DFT results

* TiNbMnFe (F-43m): r2SCAN meta-GGA DOS(E_F) 0.26 per eV per atom
* Au4PbP10 (R3m, No. 160): r2SCAN shifted to the HSE06 gap theoretical offset of the absorption onset above the band gap 0.94 eV, direct absorption onset at α = 10 μm⁻¹ 2.09 eV, α_dir(589 nm) 11 per μm, η_max of an ideal 0.5 μm thick solar cell (direct transitions only) 8.9 %
* CuRuI6 (C2/m): r2SCAN+U+rVV10 ρ × λ (worst axis) 106 ×10⁻¹⁶ Ω m²
* Al(NH3)3Cl3 (P-1): r2SCAN+rVV10 energy above the hull (EAH) 0.0 meV atom⁻¹, cohesive energy (E_coh) 3.60 eV/atom, crystallographic density D_x 1.80 g/cc